Simulation summary

Q: What does r²SCAN give for the (Zn_{Si}–Cu_{i}) defect complex in diamond cubic Si in Fd-3m (charge state -1) (remark: such values missed their lab check; one k-point can split like atoms by about 0.3 eV; the frozen core may make Si's shifts 10 to 20% too large)?
A: The initial-state Si 2p BE shift vs. the perfect crystal (avg. of 3 atoms, 2.2 Å from defect center) is -0.67 eV, the initial-state Si 2p BE shift vs. the perfect crystal (avg. of 3 atoms, 3.2 Å from defect center) is -0.18 eV, the defect-induced change in the 2p binding energy of one silicon atom 3.4 Å from the center of the defect (initial-state model, relative to the perfect crystal) is -0.86 eV, the initial-state Si 2p BE shift vs. the perfect crystal (avg. of 3 atoms, 3.7 Å from defect center) is -0.10 eV, the defect-induced change in the 2p binding energy of one silicon atom 3.9 Å from the center of the defect (initial-state model, relative to the perfect crystal) is -0.33 eV and the initial-state Si 2p BE shift vs. the perfect crystal (avg. of 3 atoms, 4.7 Å from defect center) is -0.39 eV.